Simulation summary

When Au2ZrCl6 [#87] is calculated with r2SCAN+rVV10, the formation energy is -1.22 eV/atom.